Calculated properties

## (016) MnSb₂F₁₂ surface in P-1
r2SCAN+rVV10 results
surface energy per unit area: 0.23 J/m^2

## (110) CaTi₂O₄ surface in Cmcm
DFT-r2SCAN results
surface energy per unit area: 1.37 J/m^2

## (001) Mg₂Ni₇ surface in C2/m
DFT-PBEsol results
surface energy per unit area: 1.96 J/m^2

## (131) Ti₃GeN surface in Cmcm
DFT-r2SCAN results
surface energy per unit area: 2.10 J/m^2

## (01-1) P₄O₇Se surface in P-1
r2SCAN+rVV10 results
surface energy per unit area: 0.12 J/m^2

## Li4Ca3Si2N6 in C2/m, (001) surface
DFT-r2SCAN results
surface energy per unit area: 1.16 J/m^2

## Cd4ZnS5 in I-4, (210) surface
r2SCAN+rVV10 results
surface energy per unit area: 0.60 J/m^2

## hexagonal MnNiGa in P63/mmc, (0001) surface
DFT-r2SCAN results
surface energy per unit area: 1.58 J/m^2

## (114) Fe₇Ga surface in I4/mmm
DFT-r2SCAN results
surface energy per unit area: 2.30 J/m^2

## (111) cotunnite-type SrH₂ surface in Pnma
r2SCAN+rVV10 results
surface energy per unit area: 0.68 J/m^2

## (211) Ba₄In₆O₁₃ surface in Iba2
DFT-r2SCAN results
surface energy per unit area: 0.98 J/m^2

## (113) ScZr₉Al₂ surface in P4/mmm
DFT-r2SCAN results
surface energy per unit area: 1.67 J/m^2